1. Fe$_{2}$CrF$_{6}$ (P2, monoclinic): r²SCAN+U calculated lowest direct bandgap 1.92 eV
2. Ta$_{2}$WO$_{8}$ (Pmma, orthorhombic): r²SCANh calculated band-gap energy 2.72 eV
3. K$_{4}$Nb$_{4}$V$_{2}$O$_{17}$ (P3m1, trigonal): PET-MAD, harmonic, on a structure that the potential relaxed and DFT didn't MLIP-predicted lowest ω$_{opt}$(Γ) (< 0 if imaginary) -88 cm-1, highest zone-centre mode wavenumber from an ML force field neglecting LO/TO splitting 1071 cm-1, lowest vibrational wavenumber among modes that double the unit cell (machine-learned force field, negative when imaginary) -88 cm-1, largest imaginary phonon frequency from a machine-learning potential (given as negative, 0 if none) -88 cm-1, upper limit of the phonon spectrum predicted by an ML potential 1071 cm-1
4. KPt$_{3}$PbS$_{2}$ (R$\bar{3}$m, rhombohedral): r²SCAN+rVV10 crystallographic density D$_{x}$ 9.19 g cm⁻³, cohesive energy of the solid 4.55 eV atom⁻¹, electronic density of states at the Fermi level N(E$_{F}$) 0.666 per eV per atom
5. double perovskite Sr$_{2}$FeSbO$_{6}$ (P2$_{1}$/c, monoclinic): r²SCAN+U crystallographic density D$_{x}$ 5.97 g cm⁻³, E$_{compound}$ − E$_{competing}$ phases -41 meV per atom
6. NaLiMg2F6 (Immm): DFT (r2SCAN) net spin moment 0.00 Bohr magnetons per atom
7. SrCa$_{2}$MoO$_{6}$ (P$\bar{1}$, triclinic): r²SCANh ΔH$_{f}$ -2.88 eV atom⁻¹
8. InF$_{3}$ (R$\bar{3}$c, rhombohedral): r²SCAN+rVV10 net spin moment 0.00 Bohr magnetons per atom
9. HgTeI (P2$_{1}$/c, monoclinic): r²SCAN+rVV10 crystallographic density D$_{x}$ 7.05 g cm⁻³, E$_{compound}$ − E$_{competing}$ phases 98 meV per atom, cohesive energy of the solid 1.72 eV atom⁻¹
10. triclinic AlSO2Cl3 (P-1): r²SCAN+D4 crystallographic density D$_{x}$ 2.10 g cm⁻³, E$_{compound}$ − E$_{competing}$ phases 44 meV per atom
11. NaMoNF$_{3}$ (Cc, monoclinic): DFT (r2SCAN) net spin moment 0.00 Bohr magnetons per atom
12. TlAlS$_{2}$ (C2/c, monoclinic): DFT-PBE net spin moment 0.00 Bohr magnetons per atom